Simulation summary

orthorhombic Ge₂As₂O (#36) was studied in PBEsol, where its density equals 4.931 g/cm^3, its mean nearest-neighbor separation equals 2.073 angstrom, its cell length a equals 10.64 angstrom, its unit cell dimension b equals 6.388 angstrom, its c lattice constant equals 6.165 angstrom and its average distance from Ge to the nearest atom equals 1.819 angstrom. Within PBE, cubic TaNb₃C₄ (#221) is found to have a density of 9.367 g/cm^3, a mean nearest-neighbor separation of 2.241 angstrom, a cell length a of 4.481 angstrom, an average distance between Ta and its 6 nearest neighbours of 2.241 angstrom and an average distance between Nb and its 6 nearest neighbours of 2.241 angstrom. Within PBE, LaSnPb2 (P4/mmm) is found to have a density of 9.328 g/cm^3, a mean nearest-neighbor separation of 3.480 angstrom, a cell length a of 4.922 angstrom, a c lattice constant of 4.938 angstrom, an average distance between Sn and its 12 nearest neighbours of 3.484 angstrom and an average distance between Pb and its 12 nearest neighbours of 3.484 angstrom. Within PBE, rhombohedral K₂Ba₃SrCa₂ (#160) is found to have a density of 2.335 g/cm^3, a mean nearest-neighbor separation of 4.201 angstrom, a cell length a of 6.917 angstrom, a c lattice constant of 33.88 angstrom, an average distance between Sr and its 8 nearest neighbours of 4.219 angstrom and an average distance between Ca and its 8 nearest neighbours of 4.236 angstrom. HfSnTe2S2 (P2/m) was studied in r2SCAN+D3(BJ), where its density equals 6.105 g/cm^3, its mean nearest-neighbor separation equals 2.682 angstrom, its cell length a equals 6.585 angstrom, its unit cell dimension b equals 3.737 angstrom, its c lattice constant equals 6.863 angstrom and its β (conventional cell) equals 96.80 °. Within PBE, Hf2Co3GeSi3 (Amm2) is found to have a density of 8.987 g/cm^3, a mean nearest-neighbor separation of 2.434 angstrom, a cell length a of 3.973 angstrom, a unit cell dimension b of 10.29 angstrom, a c lattice constant of 6.240 angstrom and an average distance between Hf and its 12 nearest neighbours of 2.837 angstrom. Within PBEsol, Hf3C2N (Immm) is found to have a density of 13.31 g/cm^3, a mean nearest-neighbor separation of 2.278 angstrom, a cell length a of 3.234 angstrom, a unit cell dimension b of 4.562 angstrom, a c lattice constant of 9.701 angstrom and an average distance between N and its 6 nearest neighbours of 2.290 angstrom. monoclinic Bi₃SbPO₄Cl (#8) was studied in PBE, where its density equals 7.615 g/cm^3, its mean nearest-neighbor separation equals 2.345 angstrom, its cell length a equals 12.69 angstrom, its unit cell dimension b equals 3.853 angstrom, its c lattice constant equals 8.028 angstrom and its β (conventional cell) equals 102.3 °. Within PBEsol, tetragonal AgIr (#123) is found to have a density of 16.27 g/cm^3, a mean nearest-neighbor separation of 2.672 angstrom, an average distance between Ir and its 12 nearest neighbours of 2.796 angstrom and an average distance between Ag and its 12 nearest neighbours of 2.796 angstrom. Ta2Ti2PN3 (I4/mmm) was studied in LDA, where its density equals 9.988 g/cm^3, its mean nearest-neighbor separation equals 2.172 angstrom, its cell length a equals 4.437 angstrom, its c lattice constant equals 8.961 angstrom, its average distance between N and its 6 nearest neighbours equals 2.212 angstrom and its average distance between P and its 6 nearest neighbours equals 2.275 angstrom. Within PBE, orthorhombic La₂YS₃ (#71) is found to have a density of 5.350 g/cm^3, a mean nearest-neighbor separation of 2.840 angstrom, a cell length a of 4.053 angstrom, a unit cell dimension b of 5.779 angstrom, a c lattice constant of 12.27 angstrom and an average distance between La and its 6 nearest neighbours of 2.915 angstrom. Within PBEsol, tetragonal RbNaF₂ (#123) is found to have a density of 3.300 g/cm^3, a mean nearest-neighbor separation of 2.635 angstrom, an average distance between Na and its 6 nearest neighbours of 2.641 angstrom and an average distance between Rb and its 6 nearest neighbours of 2.641 angstrom.